| formula | space group | system | method | remark | result |
|---|---|---|---|---|---|
| a Ge vacancy near the interface of SiO2 on Si0.75Ge0.25(110) strained to Si | - | 8.7 Å into the Si0.75Ge0.25 from interface 1, at a site bonded to 2 Ge + 2 Si | HISS | one site in one model; shallow levels aren't counted | q(EF = E_VBM), Si0.75Ge0.25 1 e; stable charge state at the CBM of Si0.75Ge0.25 -1 e |
| amorphous In-Ga-Zn oxide (In:Ga:Zn = 1:2:1) | - | Ga atom (bonded to 6 O; 3.44 Å from the defect) at an O vacancy holding two H (charge 0; as two H on metals; the missing O was bonded to 2 Ga and 1 Zn; nearest metals Zn at 1.7 Å, Ga at 1.9 Å, Ga at 2.1 Å, Ga at 3.1 Å and Zn at 3.3 Å) | LAK on r2SCAN geometries | such values missed their lab check; a learned potential made the glass | nuclear quadrupole coupling constant C_Q of ⁷¹Ga -10.3 MHz |
| the gas-phase oxygen transfer RuCl2(CO)2 + N2O → RuOCl2(CO)2 + N2 | - | - | PW6B95-D3(BJ)//ωB97X-D3(BJ) | the same calculation in ωB97M-V missed its lab check on activation energies; a far lower saddle may exist | 298 K activation enthalpy for the singlet channel measured from the separated-reactant asymptote 97.4 kJ/mol |
| β-phase Si3N4 (0001) surface with areal densities of 6.0 NH2/nm² and 6.0 NH/nm² | - | band of the rock of CH3 bonded to C (mixed with the C-C stretch of CH3 bonded to C; 2 modes per cell) at the reacting site after the step N-H* + Ru(EtCp)(dmpd) → N-Ru(EtCp)* + Hdmpd (dmpd = 2,4-dimethylpentadienyl), 1.5 nm² cell | r2SCAN+rVV10 | such values missed their lab check in r2SCAN+rVV10; the product may have lower forms | ω_harm (intensity-weighted mean) 1074 cm^-1; harmonic band position after H → D exchange 881 cm^-1 |
| rock-salt ZrN | Fm-3m | Nb migration by the vacancy mechanism, path: the lowest for long-range travel, on Zr's site, paired with a vacancy of Zr | DFT (PBEsol) | not checked against measurements | diffusion energy barrier 4.47 eV |
| isolated slab with 8 metal-atom layers built from bulk Fm-3m ZrO2 in the (110) orientation | - | with 3 H2O taken up on each face per 36 Å² cell | r2SCAN+rVV10 | not checked against measurements; the film left that phase as it relaxed, and what it became depends on the search; some molecules are loosely bound and turn easily; sensitive to the arrangement of H | interplanar spacing of cation planes 1 and 2, indexed from the surface with the higher vacuum energy level 1.658 Å; interplanar spacing of cation planes 2 and 3, indexed from the surface with the higher vacuum energy level 2.032 Å; interplanar spacing of cation planes 3 and 4, indexed from the surface with the higher vacuum energy level 1.653 Å; interplanar spacing of cation planes 4 and 5, indexed from the surface with the higher vacuum energy level 2.033 Å; interplanar spacing of cation planes 5 and 6, indexed from the surface with the higher vacuum energy level 1.655 Å; interplanar spacing of cation planes 6 and 7, indexed from the surface with the higher vacuum energy level 2.021 Å |
| MoOCl3 adsorbed on Mo(110) with a precoverage of 10.7 NH nm⁻² | - | 1.12 nm² cell | RPBE//rev-vdW-DF2 | the same calculation in rev-vdW-DF2 missed its lab check on clean surfaces; the layer rearranges into a higher form than its reference, and a lower one may exist; it may split as it lands | surface binding energy of the adsorbate, Eb (negative if bound) -0.46 eV |
| cubic CdTe | - | Sn(Cd), charge 0, atom: Cd with 4 Te at 2.83 to 2.84 Å, 4.7 Å from the defect | HSE06 ΔSCF on r2SCAN geometries | such values missed their lab check, which had only other elements | Cd 3d core-level shift relative to the perfect crystal 0.00 eV |
| amorphous SiO2 with a surface OH density of 4.1 nm⁻² | - | reaction O-H* + O-SiHMe(OEt)* → (O)2SiHMe* + EtOH (later ligand exchange; following O-H* + SiHMe(OEt)2 → O-SiHMe(OEt)* + EtOH; the grafted Si is bonded to one O of the surface), 1.45 nm² cell | HSE06-D3(BJ)//r2SCAN+rVV10 | one patch of a glass that a learned potential made; the reference surface relaxed to a lower form | theoretical energy gap of the unreacted thin slab including surface states 7.27 eV; highest occupied level of the slab relative to the vacuum level before the reaction -8.64 eV; vacuum-aligned lowest empty level of the slab before the surface reaction -1.37 eV; theoretical energy gap of the thin slab including surface states at the reaction's saddle point 6.63 eV; theoretical thin-slab band gap including surface states after the reaction and removal of any gaseous product 7.28 eV; position of the slab's highest filled level on the vacuum scale following the reaction and release of any volatile product -8.87 eV |
| H-covered Ge(100)-(2×1) at 1 ML (one H per dimer atom) | - | reaction Ge-H* + SiH2(NEt2)2 → Ge-NEt2* + SiH3(NEt2) (ligand's swap with surface hydrogen), 1.28 nm² cell | r2SCAN+rVV10 | not checked against measurements | E_ads before reaction (negative = bound) -0.62 eV; reaction energy with both reactants and products at infinite separation 0.53 eV; reaction energy excluding product desorption (separated reactants to adsorbed products) 0.05 eV; desorption energy of the gaseous product 0.48 eV |
| diamond cubic Si | - | Sb(Si)-Au(Si) complex, charge -1, spin 1/2, about Cs symmetry, nucleus: Si with 4 Si at 2.32 to 2.36 Å, 3.84 Å from the atom with the most spin, mean of 2 alike | PBEsol on HSE06 geometries | - | ∫(ρ↑ − ρ↓) dV over the atom's Voronoi cell 0.017 electrons |
| HfO2 in the orthorhombic Pbcn structure with 6.25% Sc on the cation sublattice and 1.56% charge-compensating vacancies on the O sublattice | - | clamped to the polar phase's (111) plane at +3% biaxial strain, in its own lowest orientation, one quasi-random Hf30Sc2O63 cell | DFT (r2SCAN) | not checked against measurements | film energy relative to the polar orthorhombic phase (Pca2_1) film 10.8 meV per formula unit |
| amorphous In-Ga-Zn oxide (In:Ga:Zn = 3:1:1) | - | O atom (bonded to 3 In and 1 Ga; to 2 In and 1 Ga without the defect; 3.04 Å from the defect) at an O vacancy holding one H (charge -1; as H on metal; the missing O was bonded to 2 In and 2 Zn; nearest metals Zn at 1.7 Å, Zn at 1.9 Å, In at 2.4 Å, Zn at 2.5 Å and Ga at 3.2 Å) | HSE06 on r2SCAN geometries | such values missed their lab check; a learned potential made the glass; it may ionize in a larger cell; metals trap two of the electrons, and in HSE06 such forms are almost never as stable as charge +1; includes a lasting rearrangement of the glass | ¹⁷O quadrupolar coupling constant C_Q 3.85 MHz |
| HfZrO4 | No. 7 | Mg(Hf)-C(O) complex, polar orthorhombic phase, Hf and Zr in alternate (001) planes, charge +1, spin 1/2, on the O site with 2 Hf and 1 Zr at a mean 2.11 Å, about C1 symmetry, nucleus: O with 1 Mg at 2.03 Å, 2 Zr at 2.15 to 2.17 Å and 1 Hf at 2.22 Å, 3.22 Å from the atom with the most spin | PBEsol on HSE06 geometries | this charge is never the stable one | isotropic ¹⁷O hyperfine constant A_iso -7.79 MHz; ¹⁷O anisotropic hfi parameter (A∥ − a)/2 -2.14 MHz; eQV_zz/h at the ¹⁷O nucleus 1.30 MHz; ∫(ρ↑ − ρ↓) dV over the atom's Voronoi cell 0.021 electrons |
| polar orthorhombic (Pca21) HfO2 with Gd on 6.25% of the cation sites and compensating vacancies on 1.56% of the O sites | - | (111) film at 0% biaxial strain, one quasi-random Hf30Gd2O63 cell, uniform polarization reversal with oxygen crossing the cation planes, through Pbcm | r2SCAN+rVV10 | 4f levels left out | volume per cation site (TS) 33.05 Å3; theoretical band gap (at the transition state) 3.86 eV |
| isolated slab with 8 metal-atom layers built from bulk ferroelectric Pca21 HfO2 in the (101) orientation | - | polar axis c, with 3 HCl taken up on each face per 36 Å² cell | r2SCAN on r2SCAN+rVV10 geometries | not checked against measurements; includes the effect of the field from its faces' net charge; it may have no barrier to the lower form; only metastable | slab energy in excess of the bulk crystal and free HCl at 0 K, divided by the total area of both surfaces 0.183 J/m²; energy measured from the monoclinic (P21/c) bulk and a reservoir of free HCl at 0 K 113.7 meV per cation |
| ZnS | No. 216 | in tension along [110], other stresses relaxed | DFT (PBEsol) | - | true axial stress σt under 1% tensile strain 0.95 GPa; true axial stress σt under 2.5% tensile strain 2.29 GPa; true axial stress σt under 5% tensile strain 4.38 GPa; true axial stress σt under 7.5% tensile strain 6.22 GPa; true axial stress σt under 10% tensile strain 7.82 GPa; true axial stress σt under 12.5% tensile strain 9.15 GPa |
| pristine (100) facet of TiN | - | one impact of a neutral 25 eV Ar atom, incident along the normal, aimed at a point 0.1 Å from the highest Ti atom, on a line that passes 0.10 Å from Ti 0.2 Å below the top and 0.10 Å from N 2.2 Å below the top, slab at 0 K, depths below the host's highest atom, negative above it | r2SCAN molecular dynamics | one trajectory, not a mean | projectile nearest-neighbour distance after 46.1 fs 2.67 Å; projectile nearest-neighbour distance after 63.2 fs 3.11 Å; projectile nearest-neighbour distance after 81.1 fs 3.37 Å; projectile nearest-neighbour distance after 97.6 fs 3.59 Å; projectile nearest-neighbour distance after 114.8 fs 3.77 Å; projectile nearest-neighbour distance after 131.7 fs 4.19 Å |
| clean (0001)-oriented α-Al2O3 slab | - | reaction AlCl3(CH3CN)* + 3 H* (on O) → Al vacancy holding 3 H + AlCl3(CH3CN)(g) at a top Al atom (originally bonded to 3 O), 1.37 nm² cell | r2SCAN+rVV10 | not checked against measurements; a state may be metastable | E_des(etch product) 2.90 eV |
| homogeneous gas-phase protolytic reaction between W(CH3)6 and HI producing W(CH3)5I and CH4 | - | - | ωB97X-D3(BJ) | - | entropy change from separated reactants to the transition state on the singlet potential energy surface at 298 K and 1 bar -170.4 J/(mol K); ΔE_ZPE (singlet TS minus separated reactants) 10.8 kJ/mol |
| gas-phase protolysis WH2Cp2 + HN(CH3)2 → WH(N(CH3)2)Cp2 + H2 | - | - | ωB97X-D3(BJ) | - | 298 K reaction entropy at 1 bar -50.1 J/(mol K); ΣZPE(products) − ΣZPE(reactants) -22.0 kJ/mol |
| clean W(100) surface | - | one impact of a neutral 15 eV He atom, incident along the normal, on a line that passes 1.18 Å from W at the top and 1.37 Å from W 1.5 Å below the top, slab at 0 K, depths below the host's highest atom, negative above it | r2SCAN molecular dynamics | one trajectory, not a mean | potential energy change at 614.8 fs 8.72 eV |
| an extra B atom in amorphous Ti35Al15N50 | - | in one cell, at the highest saddle of the easiest endless path, with nearby atoms N 1.43, N 1.44, Ti 2.23, Ti 2.33, Ti 2.53 Å away, without zero-point energy | DFT (r2SCAN) | not checked against measurements; a site's energy may be too low, if the glass itself settled; a cell of the glass isn't fully settled; the settled glass's own saddles weren't calculated, which makes the barrier unsure; a most stable site has a host atom moved to another place, and a lower one may have been missed; for H in metallic glasses such barriers are mostly above the measured ones; a learned potential made the glass | diffusion activation energy ED 2.95 eV |
| BN | F-43m | Mg on B's site next to S on N's site, charge 0, atom: Mg with 6 N at 1.79 to 2.44 Å, 1 S at 2.16 Å and 3 B at 2.16 Å, part of the defect | r2SCAN ΔSCF | such values missed their lab check, which had only other elements; the frozen core may make Mg's shifts 10 to 20% too large | Mg 2p XPS chemical shift vs. Mg on the B site (q = -1) 1.26 eV; Mg 2p initial-state CLS vs. Mg_B (q = -1) 1.35 eV; final-state contribution to the Mg 2p core-level shift relative to Mg on the B site in charge state -1 -0.09 eV |